DFT results

Task: estimate the HSE06+D3 result for C7H5NO5 (P-1, No. 2) (-0.75% isotropic strain within the (001) plane).
Answer: calculated smallest direct gap 3.611 eV